DFT results

## Cu$_2$ScAlO$_4$ [P-6m2, No. 187], (11-20) biaxial strain, ε = -1.5%
PBEsol results
remark: doubtful
electron effective mass: 0.68 electron masses